Calculations on CH3 on the (111) face of rhodium precovered by N,N′-dimethylacetamidinate at 2.5 per nm² (1.57 nm² cell, Me-amd: N,N'-dimethylacetamidinate) with r2SCAN+rVV10//rev-vdW-DF2 (remark: the same calculation in rev-vdW-DF2 missed its lab check on clean surfaces; the slab's lower magnetic state isn't used) yield an adsorption energy (negative if bound) of -2.07 eV.

With rev-vdW-DF2 on r2SCAN+rVV10 geometries, we obtain for one Ne atom in non-crystalline GeS2 (most favorable site in one cell, center to nearest glass atom 3.21 Å before insertion, shortest contact after insertion 3.21 Å for Ne–S) (remark: not checked against measurements; a learned potential made the glass) a solution energy (from the free gas, negative if bound) of -0.08 eV.

Calculations on one He atom in non-crystalline GeSe2 (most favorable site in one cell, center to nearest glass atom 3.69 Å before insertion, shortest contact after insertion 3.70 Å for He–Se) with r2SCAN on r2SCAN+rVV10 geometries (remark: not checked against measurements; a learned potential made the glass) yield a solution energy (from the free gas, negative if bound) of 0.00 eV.

With optB88-vdW//rev-vdW-DF2, we obtain for the reaction Mo((CH3)3CN)2(N(CH3)2)2* → Mo((CH3)3CN)2(N(CH3)2)* + N(CH3)2* on Si-terminated tetragonal MoSi2(112) precovered with 1.8 (CH3)3CN per nm² (A = 1.65 nm²) (remark: the same calculation in rev-vdW-DF2 missed its lab check on clean surfaces' barriers; the barrier may be far too high, as the path may not begin at the reactant's lowest pose; the surface itself rearranges; the layer rearranges into a higher form than its reference, and a lower one may exist; the clean surface was searched harder than the layer) an energy of the transition state less that on the clean surface, both relative to the gas of 2.09 eV.

Calculations on VSi2 (P6222) (C40 structure, uniaxial tension along [10-10], all other stress components relaxed) with DFT (PBEsol) (remark: not checked against measurements) yield an engineering tensile strain at the peak stress of 16.2 %.

Calculations on the surface reaction Ta(CH3)3Cl2_ad → Ta(CH2)(CH3)2Cl2_ad + H_ad on Al-terminated Al3Ta(110) in the presence of 7.2 coadsorbed Cl per nm² (A = 1.4 nm²) with optB88-vdW//rev-vdW-DF2 (remark: the same calculation in rev-vdW-DF2 missed its lab check on clean surfaces' barriers; the layer has a lower arrangement that the search missed; the surface itself rearranges; counts from the reactant's rearranged layer; may include a further rebuilding of the surface; a lower path may have been missed) yield an energy of the transition state relative to the gas-phase reactant of 0.78 eV.

With r2SCAN on HSE06 geometries, we obtain for an O interstitial paired with substitutional Hf on the Ga site in beta-Ga2O3 (C2/m) (charge 0, spin 1/2, on the Ga site with 6 O at a mean 2.00 Å, about C1 symmetry, nucleus: O with 1 Ga at 2.00 Å, 2 O at 2.05 to 2.20 Å and 1 Hf at 2.08 Å, part of the defect and with the most spin) (remark: this charge is never the stable one; in a test radical the isotropic part was over 25% off the all-electron value) an isotropic ¹⁷O hyperfine coupling a of -75.0 MHz and an axial ¹⁷O hyperfine coupling b (A∥ = a + 2b) of -101 MHz.

With r2SCAN+rVV10, we obtain for a bilayer of ZrSSe (Se-Zr-S from the bottom) on ZrSSe (S-Zr-Se from the bottom) sliding from AbC AbC to AbC BcA stacking (bottom-up stacking notation, uppercase anions) (remark: not checked against measurements) a peak interlayer shear stress (out of AbC AbC stacking) of 470 MPa.